compound, space group, functional, result
SnNpInCl6, "P-31c, trigonal", r2SCAN+U, magnitude of the spin contribution to the neptunium magnetic moment in the presence of SOC 3.58 μB; net spin moment with SOC 3.88 μB per formula unit
UBiS4, "P2/m, monoclinic", r2SCAN+rVV10, magnitude of the spin contribution to the uranium magnetic moment in the presence of SOC 1.09 μB
UHg2Se2, "C2/m, monoclinic", r2SCAN+rVV10, magnitude of the spin contribution to the uranium magnetic moment in the presence of SOC 2.20 μB; net spin moment with SOC 2.39 μB per formula unit
BiNi9Mn2, "P4/mmm, tetragonal", DFT-r2SCAN, magnitude of the spin contribution to the manganese magnetic moment in the presence of SOC 3.57 μB; net spin moment with SOC 12.24 μB per formula unit
PuLa6O12, "R-3, rhombohedral", r2SCAN+U, magnitude of the spin contribution to the plutonium magnetic moment in the presence of SOC 1.98 μB; net spin moment with SOC 1.88 μB per formula unit
W2NaO2Cl6, "Imm2, orthorhombic", r2SCAN+U+rVV10, magnitude of the spin contribution to the oxygen magnetic moment in the presence of SOC 0.13 μB; net spin moment with SOC 0.33 μB per formula unit
Tl2Rh2USe6, C2/m, r2SCAN+rVV10, magnitude of the spin contribution to the uranium magnetic moment in the presence of SOC 1.61 μB; net spin moment with SOC 1.77 μB per formula unit
SnLaCa2, "P4/mmm, tetragonal", DFT-r2SCAN, magnitude of the spin contribution to the lanthanum magnetic moment in the presence of SOC 0.27 μB
Ru2YbGe2, "I4/mmm, tetragonal", DFT-r2SCAN, magnitude of the spin contribution to the ytterbium magnetic moment in the presence of SOC 0.20 μB
MnAg2TlS4, "I-42m, tetragonal", DFT-r2SCAN, magnitude of the spin contribution to the manganese magnetic moment in the presence of SOC 2.47 μB; net spin moment with SOC 2.00 μB per formula unit
NpTl3Cl6, "P2_1/c, monoclinic", r2SCAN+rVV10, magnitude of the spin contribution to the neptunium magnetic moment in the presence of SOC 3.54 μB; net spin moment with SOC 3.88 μB per formula unit
RuPtO4, "I4_1md, tetragonal", DFT-r2SCAN, magnitude of the spin contribution to the ruthenium magnetic moment in the presence of SOC 0.90 μB
CsNp(AsO4)2, P-3, DFT-r2SCAN, magnitude of the spin contribution to the neptunium magnetic moment in the presence of SOC 1.61 μB; net spin moment with SOC 1.78 μB per formula unit
CrNiBi2O6, "P2_1/c, monoclinic", r2SCAN+U, magnitude of the spin contribution to the nickel magnetic moment in the presence of SOC 1.66 μB; magnitude of the spin contribution to the chromium magnetic moment in the presence of SOC 2.18 μB; net spin moment with SOC 3.99 μB per formula unit
Np2KCsO7, "P4/mmm, tetragonal", DFT-r2SCAN, magnitude of the spin contribution to the neptunium magnetic moment in the presence of SOC 0.90 μB
TaNb2Mn, P4/mmm, DFT-r2SCAN, magnitude of the spin contribution to the niobium magnetic moment in the presence of SOC 0.53 μB; magnitude of the spin contribution to the manganese magnetic moment in the presence of SOC 2.74 μB